Calculated properties

electron-impact cracking of ZrOCl₂ gas to ZrCl₂⁺ + O + 2e⁻ was studied in ωB97M-V//ωB97X-D3(BJ) (remark: not checked against measurements), where its thermodynamic energy threshold E_thr at 0 K equals 14.75 eV. Within r2SCAN-D4//ωB97X-D3(BJ), electron-impact cracking of IrF₂Cl₂ gas to IrFCl₂⁺ + F + 2e⁻ (remark: not checked against measurements; a ground state's spin is unsure) is found to have a thermodynamic energy threshold E_thr at 0 K of 13.36 eV. Within ωB97M-V//ωB97X-D3(BJ), the gas-phase dissociative electron attachment e⁻ + Mo(EtCp)2H2 → Mo(EtCp)2H⁻ + H (remark: not checked against measurements) is found to have a thermodynamic energy threshold E_thr at 0 K of 2.15 eV. Within ωB97M-V//ωB97X-D3(BJ), dissociative ionization of gaseous MoF₃(NH₂) to MoF₃⁺ + NH₂ + 2e⁻ by electron impact (remark: not checked against measurements) is found to have a thermodynamic energy threshold E_thr at 0 K of 12.41 eV. the gas-phase negative-ion formation process NiS + e⁻ → S + Ni⁻ was studied in r2SCAN-D4//ωB97X-D3(BJ) (remark: not checked against measurements), where its thermodynamic energy threshold E_thr at 0 K equals 2.93 eV. Within CCSD(T)//ωB97X-D3(BJ), the gas-phase ion-pair formation e⁻ + SnH2Et2 → SnH2Et⁻ + C2H5⁺ + e⁻ (remark: not checked against measurements) is found to have a thermodynamic energy threshold E_thr at 0 K of 9.09 eV. the electron-attachment-induced fragmentation of vapor-phase MoHF into MoF⁻ and neutral H was studied in PBE0-D3(BJ)//ωB97X-D3(BJ) (remark: not checked against measurements; a ground state's spin is unsure), where its thermodynamic energy threshold E_thr at 0 K equals 1.83 eV. N₂H₂(g) + e⁻ → NH⁻(g) + NH(g) (parent molecule: diazene) was studied in PBE0-D3(BJ)//ωB97X-D3(BJ) (remark: not checked against measurements), where its thermodynamic energy threshold E_thr at 0 K equals 4.84 eV. the gas-phase dissociative ionization e⁻ + SiBr2I2 → SiBrI2 + Br⁺ + 2 e⁻ was studied in ωB97M-V//ωB97X-D3(BJ) (remark: not checked against measurements), where its thermodynamic energy threshold E_thr at 0 K equals 15.34 eV. the gas-phase dissociative ionization e⁻ + ZnCl(hfac) → ZnCl + hfac⁺ (rearranged) + 2 e⁻ (hfac: hexafluoroacetylacetonato) was studied in ωB97M-V//ωB97X-D3(BJ) (remark: not checked against measurements), where its thermodynamic energy threshold E_thr at 0 K equals 14.23 eV. Within PBE0-D3(BJ)//ωB97X-D3(BJ), the gas-phase dissociative electron attachment e⁻ + GeMeBr3 → GeBr3 + CH3⁻ (remark: not checked against measurements) is found to have a thermodynamic energy threshold E_thr at 0 K of 3.14 eV. Within r2SCAN-D4//ωB97X-D3(BJ), the gas-phase dissociative ionization e⁻ + nPrSH → CH3CH2CH2S + H⁺ + 2 e⁻ (parent molecule: 1-propanethiol) (remark: not checked against measurements) is found to have a thermodynamic energy threshold E_thr at 0 K of 17.15 eV. Within CCSD(T)//ωB97X-D3(BJ), the gas-phase dissociative electron attachment e⁻ + CF3CHF → CF3CF + H⁻ (parent molecule: 1,2,2,2-tetrafluoroethyl radical) (remark: not checked against measurements) is found to have a thermodynamic energy threshold E_thr at 0 K of 3.33 eV. Within PBE0-D3(BJ)//ωB97X-D3(BJ), the gas-phase dissociative ionization e⁻ + GaCl2(NH2) → GaCl2⁺ + NH2 + 2 e⁻ (remark: not checked against measurements) is found to have a thermodynamic energy threshold E_thr at 0 K of 11.72 eV. the gas-phase ion-pair formation e⁻ + InMe(OH) → In(OH)⁺ + CH3⁻ + e⁻ was studied in PBE0-D3(BJ)//ωB97X-D3(BJ) (remark: not checked against measurements), where its thermodynamic energy threshold E_thr at 0 K equals 9.73 eV. Within CCSD(T)//ωB97X-D3(BJ), the gas-phase dissociative electron attachment e⁻ + GaH3(NHMe2) → GaH3⁻ + HNMe2 (remark: not checked against measurements) is found to have a thermodynamic energy threshold E_thr at 0 K of 0.81 eV. the gas-phase dissociative electron attachment e⁻ + IrCp(PH3) → Ir(PH3) + Cp⁻ was studied in PBE0-D3(BJ)//ωB97X-D3(BJ) (remark: not checked against measurements), where its thermodynamic energy threshold E_thr at 0 K equals 1.54 eV. the formation of the SnF₃⁺/Br⁻ ion pair in electron collisions with free SnF₃Br molecules was studied in ωB97M-V//ωB97X-D3(BJ) (remark: not checked against measurements), where its thermodynamic energy threshold E_thr at 0 K equals 9.88 eV. the gas-phase ion-pair formation e⁻ + SiHBrI2 → SiHI2⁺ + Br⁻ + e⁻ was studied in B2GP-PLYP-D3(BJ)//ωB97X-D3(BJ) (remark: not checked against measurements), where its thermodynamic energy threshold E_thr at 0 K equals 7.78 eV. the electron-attachment-induced fragmentation of vapor-phase RhF₂ into RhF⁻ and neutral F was studied in B2GP-PLYP-D3(BJ)//ωB97X-D3(BJ) (remark: not checked against measurements; a ground state's spin is unsure), where its thermodynamic energy threshold E_thr at 0 K equals 3.10 eV. the gas-phase electron-impact dissociative ionization GaH₃(CO) + e⁻ → CO⁺ + GaH₃ + 2e⁻ was studied in ωB97M-V//ωB97X-D3(BJ) (remark: not checked against measurements), where its thermodynamic energy threshold E_thr at 0 K equals 14.49 eV. Within B2GP-PLYP-D3(BJ)//ωB97X-D3(BJ), the gas-phase dissociative ionization e⁻ + RuCl2(CO)3 → RuCl(CO)3⁺ + Cl + 2 e⁻ (remark: not checked against measurements) is found to have a thermodynamic energy threshold E_thr at 0 K of 11.06 eV. Within PBE0-D3(BJ)//ωB97X-D3(BJ), the gas-phase dissociative ionization e⁻ + Al(hfac) → Al⁺ + hfac + 2 e⁻ (hfac: hexafluoroacetylacetonato) (remark: not checked against measurements) is found to have a thermodynamic energy threshold E_thr at 0 K of 11.26 eV. Within B2GP-PLYP-D3(BJ)//ωB97X-D3(BJ), the gas-phase dissociative ionization e⁻ + AlMe2(StBu) → AlMe2 + StBu⁺ (rearranged) + 2 e⁻ (remark: not checked against measurements) is found to have a thermodynamic energy threshold E_thr at 0 K of 10.30 eV. the gas-phase dissociative electron attachment e⁻ + GaMe(NH2)2 → Ga(NH2)2 + CH3⁻ was studied in B2GP-PLYP-D3(BJ)//ωB97X-D3(BJ) (remark: not checked against measurements), where its thermodynamic energy threshold E_thr at 0 K equals 3.37 eV. Within r2SCAN-D4//ωB97X-D3(BJ), dissociative ionization of gaseous GeCl(NH₂) to GeCl⁺ + NH₂ + 2e⁻ by electron impact (remark: not checked against measurements) is found to have a thermodynamic energy threshold E_thr at 0 K of 11.12 eV. Within B2GP-PLYP-D3(BJ)//ωB97X-D3(BJ), the gas-phase dissociative electron attachment e⁻ + NiCl2(NH3) → NiCl2⁻ + NH3 (remark: not checked against measurements) is found to have a thermodynamic energy threshold E_thr at 0 K of -2.20 eV. the gas-phase dissociative electron attachment e⁻ + ZrEtCl2 → ZrCl2⁻ + C2H5 was studied in B2GP-PLYP-D3(BJ)//ωB97X-D3(BJ) (remark: not checked against measurements), where its thermodynamic energy threshold E_thr at 0 K equals 1.52 eV. Within PBE0-D3(BJ)//ωB97X-D3(BJ), dissociative ionization of gaseous Ir(OH) to Ir + OH⁺ + 2 e⁻ by electron impact (remark: not checked against measurements) is found to have a thermodynamic energy threshold E_thr at 0 K of 16.17 eV. the gas-phase dissociative ionization e⁻ + Te(vinyl) → Te + C2H3⁺ + 2 e⁻ was studied in PBE0-D3(BJ)//ωB97X-D3(BJ) (remark: not checked against measurements), where its thermodynamic energy threshold E_thr at 0 K equals 11.40 eV. Within B2GP-PLYP-D3(BJ)//ωB97X-D3(BJ), the gas-phase dissociative ionization e⁻ + LaI2(OH) → LaI(OH)⁺ + I + 2 e⁻ (remark: not checked against measurements) is found to have a thermodynamic energy threshold E_thr at 0 K of 9.43 eV. Within CCSD(T)//ωB97X-D3(BJ), the gas-phase dissociative ionization e⁻ + n-Si4H10 → SiH3SiH2SiH2 + SiH3⁺ + 2 e⁻ (parent molecule: tetrasilane) (remark: not checked against measurements) is found to have a thermodynamic energy threshold E_thr at 0 K of 11.27 eV.